HSE06 hybrid DFT predicts that Rb2Ge2O3 (R-3m) has a theoretical bandgap energy of 2.15 eV.

r2SCAN meta-GGA predicts that Ba(N3)F (P63/mmc, hexagonal) has a maximum phonon frequency ω_max at the Gamma point (no NAC) of 2220 cm-1, a frequency of the most intense Raman mode in the 120–400 cm⁻¹ range of 291 cm-1, an absolute Raman efficiency of the dominant line in the 120–400 cm⁻¹ window of 19.3 10⁻⁹ per cm and steradian, a total Raman dS/dΩ (non-LO modes, 120–400 cm⁻¹) of 24.6 10⁻⁹ per cm and steradian and an area of the dominant Raman band in the 120–400 cm⁻¹ window normalised to the whole-spectrum area of 1 %.

B3LYP predicts that Ruddlesden-Popper Sr2SnO4 (I4/mmm, tetragonal) has a formation energy of -2.52 eV atom⁻¹.

r2SCAN meta-GGA gives the rubidium potassium thallium fluoride Rb2KTlF6 (Fm-3m, cubic) a formation energy of -2.64 eV atom⁻¹.

r2SCAN meta-GGA predicts that Cs2PdCl2F3 (P4/mmm, tetragonal) has a maximum phonon frequency ω_max at the Gamma point (no NAC) of 547 cm-1.

r2SCAN meta-GGA gives the tin fluoride SnF3 (R-3, rhombohedral) a density of 4.29 g/cm3, a formation energy with respect to competing phases of 29 meV per atom and an atomization energy per atom of 4.05 eV atom⁻¹.

DFT (PBEsol) predicts that intermetallic ThPtAu (I4/mmm, tetragonal) has an electrical resistivity of a square nanowire 8 nm wide at 300 K of 29.7 micro-ohm cm.

r2SCAN meta-GGA predicts that Ti3N2H (R3m, rhombohedral) has a formation energy with respect to competing phases of 10 meV per atom and a total density of states (TDOS) at E_F of 0.39 per eV per atom.